Simulation summary

crystal  system  theory  remark  lg of the substrate-to-substrate uptake rate ratio, Mo(110) divided by HfO2, T = 250 °C  lg of the substrate-to-substrate uptake rate ratio, Mo(110) divided by HfO2, T = 400 °C
clean (110) surface of molybdenum in comparison with amorphous HfO2 bearing 6.7 OH per square nanometer  initial uptake of MoO2Cl2 after the inhibitor butanal (100 Pa; a full layer wherever it stays), p_precursor = 10 Pa  transition-state theory on optB88-vdW//r2SCAN+rVV10 (no better than guessing on published processes)  r2SCAN+rVV10 missed its lab check on sticking probabilities; first steps on ideal surfaces, not a film's selectivity; one patch of a glass that a learned potential made; this approach missed its lab check on selectivity; uptake on HfO2 is rough; uptake on Mo(110) is rough  -11.6  -10.2